Calculations on bis(ethylcyclopentadienyl)ruthenium adsorbed on a full inhibitor layer of 2,2,6,6-tetramethyl-3,5-heptanedione (enol) (bound by Hthd + OH* → C11H19O2* + H2O; 1.4 per nm²), less one molecule per cell, on a-SiO₂ slab with 4.1 surface OH per nm² (1.45 nm² cell) with r²SCAN+rVV10 (remark: one patch of a glass that a learned potential made; the slab has a lower form) yield a shortest distance from the molecule's H to the surface's O of 2.39 Å, a height of the precursor Ru atom above the topmost heavy atom of the undisturbed layer of -0.6 Å and a net charge of the adsorbed molecule by Bader charge analysis of 0.01 e.